Simulation summary

monoclinic HfO2 [P21/c], W on Hf's site next to a vacancy of Hf, net spin 0 μB at charge -2 and 1 μB at charge -3
functional: DFT-HSE06
remark: such barriers missed their lab check, and real ones can be far lower
height of the crossing point above the initial-state minimum in the configuration coordinate diagram, electron capture at q = -2: 0.21 eV
Marcus-theory energy barrier to electron capture, initial charge -2: 0.16 eV

monoclinic ZrO2 [P21/c], interstitial C, net spin 1 μB at charge -1 and 0 μB at charge -2, in a metastable form at charge -1
functional: DFT-r2SCAN
remark: one charge is never the lowest (negative U); such barriers missed their lab check, and real ones can be far lower
height of the crossing point above the initial-state minimum in the configuration coordinate diagram, electron capture at q = -1: 0.11 eV
Marcus-theory energy barrier to electron capture, initial charge -1: 0.10 eV

zircon-type HfSiO4, Sn atom occupying a Hf lattice site, N↑ − N↓ equivalent to 1 μB at q = -1 and 0 μB at q = -2
functional: DFT-HSE06
remark: one charge is never the lowest (negative U); such barriers missed their lab check, and real ones can be far lower
height of the crossing point above the initial-state minimum in the configuration coordinate diagram, electron capture at q = -1: 0.16 eV
Marcus-theory energy barrier to electron capture, initial charge -1: 0.16 eV

4H-SiC, vanadium atom occupying a Si lattice site next to a Ga atom occupying a Si lattice site, Si(h) and Si(k) sites, total magnetization 0 μ_B (q = 0) and 1 μ_B (q = -1)
functional: DFT-r2SCAN
remark: such barriers missed their lab check, and real ones can be far lower
height of the crossing point above the initial-state minimum in the configuration coordinate diagram, electron capture at q = 0: 0.57 eV
Marcus-theory energy barrier to electron capture, initial charge 0: 0.56 eV
classical hole capture barrier at charge -1 from the configuration coordinate diagram: 1.14 eV
Marcus hole-capture barrier, q = -1: 1.02 eV

β-Ga2O3 [C2/m, No. 12], vacancy–Hf complex (V_Ga–Hf_Ga), Ga sites with 4 O ligands, mean bond length 1.84 Å, and 4 O ligands, mean bond length 1.84 Å, net spin moment 2 μB when the charge is +2 and 1 μB when it is +1
functional: DD-r²SCAN
remark: one charge is never the lowest (negative U); the pair isn't bound at some charges; the carrier changes its orbital on the way; one vibration describes it poorly; the host also self-traps holes; from an extrapolated curve; such barriers missed their lab check, and real ones can be far lower
classical hole capture barrier at charge +1 from the configuration coordinate diagram: 0.00 eV

bixbyite In2O3 [Ia-3], C on O's site next to interstitial H, net spin 1 μB at charge 0 and 0 μB at charge -1
functional: HISS
remark: one charge is never the lowest (negative U); the carrier changes its orbital on the way; such barriers missed their lab check, and real ones can be far lower
height of the crossing point above the initial-state minimum in the configuration coordinate diagram, electron capture at q = 0: 0.07 eV
Marcus-theory energy barrier to electron capture, initial charge 0: 0.03 eV

cubic Y2O3 [Ia-3], Ni on Y's site, on the Y site with 6 O neighbours at a mean 2.28 Å, net spin 2 μB at charge -1 and 1 μB at charge -2, in a metastable form at charge -1
functional: DFT-HSE06
remark: one vibration describes it poorly; such barriers missed their lab check, and real ones can be far lower
height of the crossing point above the initial-state minimum in the configuration coordinate diagram, electron capture at q = -1: 0.04 eV
Marcus-theory energy barrier to electron capture, initial charge -1: 0.02 eV

diamond-cubic Ge [Fd-3m], Ga on Ge's site next to In on Ge's site, net spin 1 μB at charge -1 and 0 μB at charge -2
functional: DFT-HSE06
remark: the pair isn't bound at some charges; such barriers missed their lab check, and real ones can be far lower
height of the crossing point above the initial-state minimum in the configuration coordinate diagram, electron capture at q = -1: 0.06 eV

ordered Hf0.5Zr0.5O2 [Pc, No. 7], vacancy–Si complex (V_O–Si_Hf), O site, 2 Hf + 1 Zr neighbours at a mean 2.11 Å, net moment 1 μB at charge -1 and 0 μB at charge -2
functional: HISS
remark: it has rearranged away from the named sites; such barriers missed their lab check, and real ones can be far lower
height of the crossing point above the initial-state minimum in the configuration coordinate diagram, electron capture at q = -1: 0.01 eV
Marcus-theory energy barrier to electron capture, initial charge -1: 0.01 eV

θ-Al2O3 [C2/m], N on O's site, on the O site with 4 Al neighbours at a mean 1.93 Å, net spin 1 μB at charge 0 and 0 μB at charge -1, in a metastable form at charge 0
functional: HISS
remark: such barriers missed their lab check, and real ones can be far lower
height of the crossing point above the initial-state minimum in the configuration coordinate diagram, electron capture at q = 0: 1.68 eV
Marcus-theory energy barrier to electron capture, initial charge 0: 1.65 eV
Marcus hole-capture barrier, q = -1: 0.10 eV

AlN, Sb atom occupying a N lattice site, N↑ − N↓ equivalent to 0 μB at q = +4 and 1 μB at q = +3, higher-lying local minimum at q = +3
functional: HISS
remark: one charge is never the lowest (negative U); the spin is unsure; a lower electronic state was found; an unsure charge correction; such barriers missed their lab check, and real ones can be far lower
classical hole capture barrier at charge +3 from the configuration coordinate diagram: 0.02 eV
Marcus hole-capture barrier, q = +3: 0.05 eV

InGaZnO4 [P2/m, No. 10], H–vacancy complex (H_i–V_In), with an ordered cation distribution, In sublattice site surrounded by 6 O at 2.19 Å on average, net spin moment 1 μB when the charge is +1 and 0 μB when it is 0
functional: HISS
remark: one charge is never the lowest (negative U); such barriers missed their lab check, and real ones can be far lower
height of the crossing point above the initial-state minimum in the configuration coordinate diagram, electron capture at q = +1: 0.02 eV
Marcus-theory energy barrier to electron capture, initial charge +1: 0.02 eV
Marcus hole-capture barrier, q = 0: 0.02 eV

GaN, Li–B complex (Li_Ga–B_Ga), N↑ − N↓ equivalent to 1 μB at q = -1 and 0 μB at q = -2
functional: DFT-r2SCAN
remark: such barriers missed their lab check, and real ones can be far lower
height of the crossing point above the initial-state minimum in the configuration coordinate diagram, electron capture at q = -1: 0.18 eV

hexagonal BN, N-on-B antisite defect, N↑ − N↓ equivalent to 0 μB at q = 0 and 1 μB at q = -1
functional: HISS
remark: a lower electronic state was found; the same atoms are lower as another defect; one vibration describes it poorly; such barriers missed their lab check, and real ones can be far lower
height of the crossing point above the initial-state minimum in the configuration coordinate diagram, electron capture at q = 0: 0.65 eV

low quartz (SiO2), Cu–C complex (Cu_i–C_O), N↑ − N↓ equivalent to 0 μB at q = +3 and 1 μB at q = +2, higher-lying local minimum at q = +2
functional: DFT-HSE06
remark: the same atoms are lower as another defect; a lower electronic state was found; the pair isn't bound at some charges; an unsure charge correction; one vibration describes it poorly; such barriers missed their lab check, and real ones can be far lower
classical hole capture barrier at charge +2 from the configuration coordinate diagram: 0.02 eV
Marcus hole-capture barrier, q = +2: 0.01 eV

GaP, Ta atom occupying a Ga lattice site, N↑ − N↓ equivalent to 0 μB at q = +2 and 1 μB at q = +1
functional: DFT-HSE06
remark: such barriers missed their lab check, and real ones can be far lower
classical hole capture barrier at charge +1 from the configuration coordinate diagram: 0.06 eV
Marcus hole-capture barrier, q = +1: 0.06 eV